Calculated properties

| compound | symmetry | case | method | remark | result | observed |
|---|---|---|---|---|---|---|
| bismuth oxysulphide | I4/mmm, No. 139 | (100) face, 7.6 Å slab | DFT (PBEsol) | - | mean NN distance 2.285 Å; film thickness (nucleus to nucleus) 6.107 Å; shortest nearest-neighbor distance 2.096 Å | - |
| Zn5S3Te2 | C2 | (100) surface, 17.8 Å film | DFT (PBE) | doubtful: it includes the strain energy of another functional's geometry | specific surface energy 0.7 J/m2 | - |
| MgZnO₂ | P4/mmm, No. 123 | neutral vacancy on the Zn sublattice, calculated in a cell of 32 atoms | DFT (PBEsol) | - | average displacement of first-nearest-neighbor atoms away from the defect site 0.140 Å; greatest distance moved by any host atom 0.148 Å | - |
| Sn₃SSe₅ | - | neutral vacancy on the Sn sublattice (next to 6 Se) in a sheet, relative to the pure elements, supercell of 27 atoms | DFT (PBE) | doubtful: it includes the strain energy of another functional's geometry | ΔE_f 3.7 eV | - |
| CoFe | - | film, in (010) orientation,, ≈12-Å-thick layer, film plane {110} in the underlying cubic frame, outermost Fe exchanged for Mn | DFT-LDA | - | electronic density of states near the Fermi level (within about 0.2 eV) 1.210 states/eV per atom; DOS spin polarization near E_F -35.24 %; maximum spin magnetic moment on a single atom 3.024 μ_B | - |
| GeSiO₄ | C222₁, No. 20 | (110) face, 5.1 Å slab | vdW-DF-cx | - | electron affinity 4.4 eV | - |
| WTiO4 | Imm2 | (100) surface, 4.0 Å film | r2SCAN meta-GGA | - | maximum spin magnetic moment on a single atom 1.090 μ_B | - |
| gallium monotelluride | - | two-dimensional (2D) nanosheet | DFT (PBEsol) | - | calculated largest eigenvalue gap in the neighborhood of the Fermi level 1.538 eV; calculated gap between the highest occupied and lowest unoccupied levels 1.538 eV | - |
| LiBeIrCu | F4̄3m, No. 216 | (110) face, 3.9 Å slab | DFT (PBEsol) | - | mean NN distance 2.369 Å; film thickness (nucleus to nucleus) 3.589 Å; shortest nearest-neighbor distance 2.252 Å | - |
| strontium magnesium tungstate | I4/m, No. 87 | - | DFT (PBEsol) | - | V/N 12 Å³ per atom | - |
| Ge₃Si₃N₈ | Cc, No. 9 | O incorporated on the N sublattice (site 5 of 8), 1 of 16 replaced | DFT (PBEsol) | - | substitutional energy -0.2 eV | - |
| ZrTi | P3̄m1, No. 164 | (101̄0) face, 10.5 Å slab | DFT (PBE) | doubtful: it includes the strain energy of another functional's geometry | specific surface energy 1.7 J/m2 | - |
| zinc silicon nitride | R3m, No. 160 | (112̄0) face, 7.7 Å slab | DFT (PBE) | - | specific surface energy 1.0 J/m2 | - |
| nickel monoselenide | - | film, in (112̄0) orientation,, ≈10 Å thick, Se → Te substitution at the outermost Se sites | PBE+D2 | - | electronic density of states near the Fermi level (within about 0.2 eV) 0.519 states/eV per atom | - |
| GeSi2N4 | P21/m | (010) surface, 4.4 Å film | DFT (PBE) | doubtful: it includes the strain energy of another functional's geometry | specific surface energy 2.5 J/m2 | - |
| Li₂TaSbO₆ | R3̄, No. 148 | (112̄0) face, 10.4 Å slab | DFT (PBE) | - | mean NN distance 1.942 Å; film thickness (nucleus to nucleus) 9.712 Å; shortest nearest-neighbor distance 1.799 Å | - |
| GaAl₃N₄ | Pm, No. 6 | O incorporated on the N sublattice (site 2 of 4), 1 of 16 replaced | mBJ | - | total spin magnetic moment of the cell 1 μ_B; maximum spin magnetic moment on a single atom 0.131 μ_B | - |
| Bi2Se | P-3m1 | (10-10) surface, 7.2 Å film | DFT (PBEsol) | - | specific surface energy 0.4 J/m2 | - |
| rock-salt calcium monosulfide | Fm3̄m, No. 225 | - | DFT (PBEsol) | - | formation energy per atom -2.2 eV per atom | formation enthalpy = -460.5 kJ/mol |
| dialuminum trisulfide | R3̄c, No. 167 | neutral vacancy on the Al sublattice, calculated in a cell of 40 atoms | DFT (PBEsol) | - | calculated largest eigenvalue gap in the neighborhood of the Fermi level 2.276 eV; calculated gap between the highest occupied and lowest unoccupied levels 0.000 eV | undoped Al2S3 (wurtzite): band gap = 4.1 eV (298 K) |
| Cd3HgTe4 | P-43m | - | Stillinger-Weber (force field) | - | V/N 34 Å³ per atom | - |
| Pd₂SiGe | Pmc2₁, No. 26 | (010) face, 6.2 Å slab | r2SCAN meta-GGA | doubtful | electronic density of states near the Fermi level (within about 0.2 eV) 0.320 states/eV per atom | - |
| hexagonal cadmium monosulfide | - | (101̄0) face, 7.3 Å slab | DFT (PBE) | - | specific surface energy 0.3 J/m2 | - |
| HfSn₂Te₃Se₃ | - | two-dimensional (2D) nanosheet | DFT-LDA | - | electronic density of states near the Fermi level (within about 0.4 eV) 0.294 states/eV per atom | - |
| ZrNb2TaSi8 | C222 | neutral Si vacancy (next to 3 Nb, 9 Si and 2 Zr), 36-atom cell | r2SCAN+rVV10 | - | electronic density of states near the Fermi level (within about 0.4 eV) 0.299 states/eV per atom | - |
| MgZnSiGeO₆ | R3, No. 146 | neutral vacancy on the Ge sublattice, calculated in a cell of 40 atoms | DFT (PBE) | - | total spin magnetic moment of the cell 4 μ_B; maximum spin magnetic moment on a single atom 0.444 μ_B | - |
| ScInN₂ | P3m1, No. 156 | (112̄0) face, 5.3 Å slab | DFT (PBE) | - | VBM depth below vacuum 4.4 eV | - |
| MoAg | P21/m | - | PET-OMat-S (machine-learned potential) | - | formation energy per atom 0.4 eV per atom | - |
| rock-salt NaCl | Fm-3m | - | DFT (PBEsol) | - | formation energy per atom -1.8 eV per atom | formation enthalpy = -2.13 eV/atom (298 K, bomb calorimetry) |
| D0a TaNi₃ | - | (100) face, 4.2 Å slab | DFT (PBE) | - | specific surface energy 2.2 J/m2 | - |
| ZrNi₄Zn | F4̄3m, No. 216 | neutral vacancy on the Zr sublattice, relative to the pure elements, supercell of 24 atoms | DFT-LDA | doubtful: it includes the strain energy of another functional's geometry | ΔE_f 4.5 eV | - |
| Al₁₂Ag₃Au | Im3̄m, No. 229 | - | DFT (PBE) | doubtful: the cell and its end members may not have kept one structure | excess enthalpy over a mechanical mixture of Pm3̄m Al₃Ag and Pm3̄m Al₃Au 0.515 meV atom⁻¹ | - |